GGA-PBEsol gives La2PdCuSb4 (space group P-4m2) a ΔEf of -0.8 eV/atom. GGA-PBE gives hexagonal tantalum chromium nitride TaCr5N6 (space group P-6m2, No. 187) a ΔEf of -0.5 eV/atom.